Simulation summary

Within DFT-HSE06, the (1 1 0) surface of Ti4TaAl5 [P4/mmm] (7.9 Å thin film) (remark: doubtful: it includes the strain energy of another functional's geometry) is found to have a specific surface energy of 1.9 J/m².

The (11-20) surface of NiAgCu5 [R3m] (3.9 Å thin film) was studied in MACE-MPA-0 (machine-learned potential), where its specific surface energy equals 1.4 J/m².

Within PET-OMat-S (machine-learned potential), the (1 0 0) surface of FePd3 [I4/mmm] (7.7 Å thin film) is found to have a specific surface energy of 1.6 J/m².

The (110) surface of HfTiGe4 [C2/m] (5.9 Å film) was studied in DFT-PBEsol, where its specific surface energy equals 1.3 J/m².

Within PET-MAD-S 1.6 (machine-learned potential), the (0 1 0) surface of Ti3Ir2CuGaAl2 [Amm2] (6.2 Å thin film) is found to have a specific surface energy of 2.5 J/m².

Within DFT-PBEsol, the (0 1 0) surface of ordered Cd0.4Zn0.6Se0.4Te0.6 [Cm] (8.6 Å thin film) is found to have a specific surface energy of 0.3 J/m².

The (110) surface of Pt2PdCu3 [P4/mmm] (7.7 Å film) was studied in MACE-MPA-0 (machine-learned potential), where its specific surface energy equals 1.6 J/m².

The (1 0 0) surface of K2NiF4-type Ca2SiO4 (3.6 Å thin film) was studied in DFT-PBEsol, where its specific surface energy equals 1.0 J/m².

The (1 0 0) surface of Sr4SbTe2Cl [I4/mmm] (16.3 Å thin film) was studied in DFT-r2SCAN, where its specific surface energy equals 0.3 J/m².

The (1 0 0) surface of YIrPtSi2 [P4/nmm] (6.1 Å thin film) was studied in DFT-PBEsol, where its specific surface energy equals 2.0 J/m².

The (0 0 1) surface of Nb2W [I4/mmm] (19.4 Å thin film) was studied in DFT-HSE06 (remark: doubtful: it includes the strain energy of another functional's geometry), where its specific surface energy equals 2.6 J/m².

Within DFT-r2SCAN, the (1 0 0) surface of Zr3SiN [Cmcm] (6.9 Å thin film) is found to have a specific surface energy of 2.3 J/m².

The (10-11) surface of Li2BaCd2Ge2 [R-3m] (11.7 Å thin film) was studied in TM (remark: doubtful: it includes the strain energy of another functional's geometry), where its specific surface energy equals 0.8 J/m².

Within DFT-PBEsol, the (1 1 0) surface of Ta3Mo2Fe [P4/mmm] (4.5 Å thin film) is found to have a specific surface energy of 2.9 J/m².

Within DFT-PBEsol, the (1 1 0) surface of MoMn2Al [Fm-3m] (8.2 Å thin film) is found to have a specific surface energy of 2.7 J/m².

Within r²SCAN+D3(BJ)-ATM+SOC, the (1 0 0) surface of ordered Mg0.4Cd0.2Zn0.4Te [I-4m2] (4.4 Å thin film) (remark: doubtful: it includes the strain energy of another functional's geometry) is found to have a specific surface energy of 0.4 J/m².

The (0 1 0) surface of USi [Pnma] (3.5 Å thin film) was studied in PBEsol+SOC, where its specific surface energy equals 1.5 J/m².

The (1 1 0) surface of ScZr4Cu [P4/mmm] (6.7 Å thin film) was studied in DFT-r2SCAN, where its specific surface energy equals 1.6 J/m².

Within MS-PBEl, the (1 0 0) surface of Ni3Al [Pmmn] (4.0 Å thin film) (remark: doubtful: it includes the strain energy of another functional's geometry) is found to have a specific surface energy of 2.1 J/m².

The (1 0 0) surface of Mg2CuInS4 [I-42m] (5.6 Å thin film) was studied in PBEsol+D3(BJ) (remark: doubtful: it includes the strain energy of another functional's geometry), where its specific surface energy equals 1.3 J/m².

Within DFT-PBEsol, the (010) surface of Cs2AuCdO [P21/m] (9.7 Å film) is found to have a specific surface energy of 0.3 J/m².

The (100) surface of PtPd5 [C2/m] (4.5 Å film) was studied in r²SCAN+SOC (remark: doubtful: it includes the strain energy of another functional's geometry), where its specific surface energy equals 1.6 J/m².

Within DFT-HSE06, the (1 1 0) surface of Y8FeGa2 [C2/m] (9.5 Å thin film) (remark: doubtful: it includes the strain energy of another functional's geometry) is found to have a specific surface energy of 1.0 J/m².

Within DFT-PBEsol, the (1 1 0) surface of Ag2GeTe3 [Cmc21] (6.6 Å thin film) is found to have a specific surface energy of 0.2 J/m².

The (1 0 0) surface of Ti2VC3 [I4/mmm] (6.0 Å thin film) was studied in MACE-MPA-0 (machine-learned potential), where its specific surface energy equals 3.2 J/m².

The (100) surface of Ti2Bi [I4/mmm] (10.2 Å film) was studied in DFT-HSE06 (remark: doubtful: it includes the strain energy of another functional's geometry), where its specific surface energy equals 1.4 J/m².

The (10-10) surface of Mg3Y3CuGe2 [P-62m] (6.2 Å film) was studied in r²SCAN+D3(BJ), where its specific surface energy equals 1.5 J/m².

The (100) surface of Y5Bi4Se [I4/m] (19.4 Å film) was studied in HISS (remark: doubtful: it includes the strain energy of another functional's geometry), where its specific surface energy equals 0.8 J/m².

Within DFT-PBEsol, the (11-20) surface of LaRu [P63/mmc] (4.9 Å thin film) is found to have a specific surface energy of 1.1 J/m².

Within AM05, the (11-20) surface of Sc4InSnC2 [P-6m2] (6.6 Å film) (remark: doubtful: it includes the strain energy of another functional's geometry) is found to have a specific surface energy of 1.5 J/m².

The (1 0 1) surface of RhPdBi4 [P4/mmm] (3.9 Å thin film) was studied in HSE12s (remark: doubtful: it includes the strain energy of another functional's geometry), where its specific surface energy equals 0.5 J/m².

The (100) surface of RbMgMnCl6 [C2] (9.8 Å film) was studied in DFT-HSE06, where its specific surface energy equals 0.1 J/m².